Computed values

At the r2SCAN level, monoclinic Rb3YAc2O6 [#12] shows a calculated least direct gap of 3.65 eV and a calculated band gap with spin-orbit coupling of 3.45 eV.

According to r2SCAN+U, monoclinic CaTiVO5 [#15] has a quadrupole coupling size (Ti) of 43.3 MHz, a highest NQR line (Ti) of 9.26 MHz, a field gradient Vzz (V) of -4.25 ×10²¹ V/m², a field gradient's asymmetry (V) of 0.62, a quadrupole coupling size (V) of 5.34 MHz and a highest NQR line (V) of 1.10 MHz.

According to r2SCAN, Ba2CuGa7 [P-4m2] has a states at the Fermi level per eV per atom of its element (Ba 5d) of 0.30, a states at the Fermi level per eV per atom of its element (Cu 3d) of 0.11, a states at the Fermi level per eV per atom of its element (Ga 4s) of 0.030 and a states at the Fermi level per eV per atom of its element (Ga 4p) of 0.24.

According to r2SCAN+U, orthorhombic DyMn2O5 [#55] has a distance to the next valence band of its spin of 0.00 eV.

At the r2SCAN level, cubic Ta6FeAl [#200] shows a shear modulus of 95.7 GPa, a Young's modulus of 245 GPa, a Poisson ratio of 0.28, a density of 14.4 g/cm³, a hydrostatic bulk modulus of 188 GPa and a universal anisotropy index of 0.47.

According to r2SCAN, tetragonal MgPd5Ga [#123] has an absorption of a small sphere in water (400 to 700 nm) of 19 μm²/μm³ and an absorption of a small sphere in water (700 to 1350 nm) of 5.9 μm²/μm³.

At the r2SCAN+rVV10 level, monoclinic NaGa2PaCl8 [#10] shows an energy above hull of 137 meV/atom, a cohesive energy of 3.71 eV/atom, a density of 3.11 g/cm³ and a formation energy with spin-orbit coupling of -1.672 eV/atom.

According to r2SCAN, trigonal Ti3FeCo2 [#164] (remark: metallic, and in good metals electrons carry most of the heat) has a bulk over shear modulus of 1.69, a longitudinal sound speed of 6.41 km/s, a transverse sound speed of 3.69 km/s, a mean sound speed of 4.10 km/s, a Debye temperature of 515 K and a minimum lattice thermal conductivity of 1.4 W/(m K).